Calculated properties

We ran PBE on RhIrO4 (space group Cmmm) (+1% biaxial strain in the (100) plane) and found that its a is 6.359 Å, its unit-cell parameter b is 6.509 Å, its c is 3.183 Å, its density is 9.053 g/cc, its mean distance to the closest neighbouring atom is 1.981 Å and its shortest Ir nearest-neighbour distance is 1.947 Å.

We ran LAK on WOS (space group Cmmm) and found that its electronic density of states near the Fermi level (within about 0.2 eV) is 0.335 states/eV per atom.